crystal; symmetry; case; measured; functional; remark; electron effective mass [m_e]
1T-HfS2; P-3m1; +2% uniaxial strain along [1-100]; -; PBE+D3(BJ); -; 0.55
ordered Ga₀.₆Al₀.₄N; I4̄m2; -; -; PBE; -; 0.21
PbZnSSe; P3m1; on the lattice of PbCdSSe; -; LDA; -; 0.38
Cd2SSe; R3m; -; -; r2SCAN; -; 0.11
ordered ZnS₀.₇₅Te₀.₂₅; Cm; -3% biaxial strain in the (001) plane; -; GLLB-SC; -; 0.20
YScTa₂O₈; P2; +1.5% uniaxial strain along [100]; -; PBEsol; -; 2.03
ZnIn2Se4; Aem2; +2.4% biaxial strain in the (001) plane; -; SCAN; -; 0.14
Rb₂Li₂TeSe₃; P3m1; at 0.5 GPa; -; GLLB-SC; -; 0.54
GeSi₂N₄; P2₁/m; +0.8% uniaxial strain along [001]; -; PBE; -; 0.43
ordered ZnS₀.₈₇₅Se₀.₁₂₅; P3m1; at 10 GPa; -; PBEsol; -; 0.18
YLuAl₂O₆; P2₁/c; -; -; LAK; -; 0.43
tantalum pentoxide; Pmm2; -2% biaxial strain in the (001) plane; -; r²SCAN+rVV10; -; 0.60
BaSrSb₄O₁₂; P2/m; +2.25% uniaxial strain along [100]; -; PBEsol; -; 0.40
CsAuSe; Cmcm; +2.25% biaxial strain in the (001) plane; -; PBEsol; -; 0.36
MgGeO3; R32; +0.8% biaxial strain in the (11-20) plane; -; r2SCAN; -; 0.33
magnesium aluminate; R3m; -1.5% biaxial strain in the (0001) plane; -; LAK; -; 0.40
Cd₂SnSiO₆; R3; -3.6% biaxial strain in the (10-10) plane, other dimensions held; -; PBEsol; -; 0.24
ordered W₀.₅Mo₀.₅S₂; P6̄m2; -3% biaxial strain in the (0001) plane; -; PBE+D3(BJ); -; 0.45
monoclinic potassium hexabromostannate; -; -0.5% biaxial strain in the (001) plane; -; r2SCAN; -; 0.65
chalcopyrite silver aluminum telluride; -; +0.75% biaxial strain in the (001) plane; -; LDA; -; 0.09
Ga3Al3AsP5; P1; at 0.5 GPa; -; LDA; doubtful; 0.42
α-sodium molybdate; -; -0.5% uniaxial strain along [001]; -; PBEsol; doubtful; 4.46
LuScAl₂O₆; P4/mmm; -; -; PBEsol; -; 0.68
moganite (silica); C2/c; -1% uniaxial strain along [001]; SiO2 (amorphous): electron mass 0.5 m_e (film, tunnelling effective mass, thermally grown thin oxide, Fowler-Nordheim tunnelling); PBEsol; -; 0.50
Zn₈S₂Se₃Te₃; Pm; -1.5% biaxial strain in the (001) plane; -; PBE; -; 0.10
lanthanum scandate; P3m1; -; -; WC; -; 1.03
B₂NP; P6̄m2; at 4.5 GPa; -; GFN1-xTB (tight binding); doubtful: it relaxed to a cell whose proportions differ from the given one's by over 8%; 0.62
Ga₅AlP₃As₃; Cm; -2% uniaxial strain along [100]; -; PBEsol; -; 0.11
γ-Si3N4; Fd-3m; at 8 GPa; Si3N4 (amorphous): electron mass 0.5 m_e (film, approximate value); GFN1-xTB (tight binding); -; 1.08
CdZn₂S₃; P3m1; -1.2% uniaxial strain along [1-100]; -; r2SCAN; -; 0.18
LiNbS3; R3c; -3% biaxial strain in the (0001) plane; -; PBE; -; 0.69
CSi₂O₆; C222; -; -; PBEsol; -; 0.54